Calculated properties

r²SCAN+rVV10 with HSE06 band edges run on LaMg3Bi3 in R-3, Zr on La's site, in the growth that favours it most (remark: further charges may be stable) finished: formation energy with Fermi level at valence band top (charge +1) = 0.79 eV, formation energy with Fermi level at valence band top (charge 0) = 1.28 eV, formation energy with Fermi level at valence band top (charge -1) = 2.15 eV
r²SCAN+rVV10 with HSE06 band edges run on BaAg2SnSe4 in I222, substitutional K on the Ba site, in the growth regime where the defect forms most readily (remark: Its formation energy is below zero at every Fermi level, so either the crystal takes up this defect in bulk, or a competing phase that would limit it isn't listed) finished: formation energy with Fermi level at valence band top (charge 0) = -0.28 eV, formation energy with Fermi level at valence band top (charge -1) = -0.25 eV